DFT results

[DFT-PBEsol] tetragonal TiSiC2 (P-4m2), (110) biaxial strain, ε = -3%: strain perpendicular to the (110) plane = 3.520 %
[DFT-PBEsol] anatase titanium(IV) oxide, (110) biaxial strain, ε = +1.5%: strain perpendicular to the (110) plane = -1.639 %